Computed values

When face-centered cubic Ta is calculated with DFT-PBE, the density of states within about 0.2 eV of the Fermi level is 1.221 states/eV per atom, the mean Fermi velocity is 5.567 10⁵ m/s and the energy relative to the bcc structure is 237.8 meV/atom.

When rhombohedral AlGaO3 (R32) is calculated with DFT (LDA), the volume is 9 Å³/atom.

When tetragonal B2PN (P-4m2) (at p = 2 GPa) is calculated with DFT-PBE (remark: without LO-TO splitting), the highest zone-center phonon is 904 cm-1.

We ran DFT-PBE on BaSrZrTiO6 (Pmmm) and found that its longest distance from Sr to its first shell of neighbours is 2.887 Å.